DFT results

Compound; System; Theory; Relative entropy at 298 K and 1 bar (vs. separated reactants) [J/(mol K)]; Hirshfeld charge of the first reactant fragment [e]
reactant complex of the gas-phase protolysis Pt(CH3O)(CH3)(cod) + CH3OH → Pt(CH3O)2(cod) + CH4; "singlet; cod: 1,5-cyclooctadiene"; ωB97X-D3(BJ); -154.8; 0.11
encounter complex in the gas-phase protolytic reaction of Ga(C2H5)(OH)2 with H2O yielding Ga(OH)3 and C2H6; singlet; ωB97X-D3(BJ); -134.2; -0.18
reactant complex of the gas-phase ligand exchange GaF3 + Si(CH3)3(N(CH3)2) → Ga(N(CH3)2)F2 + SiF(CH3)3; singlet; ωB97X-D3(BJ); -186.1; -0.38
encounter complex in the gas-phase protolytic reaction of Ru(OH)2Cl2 with H2O yielding Ru(OH)3Cl and HCl; singlet; ωB97X-D3(BJ); -143.4; -0.21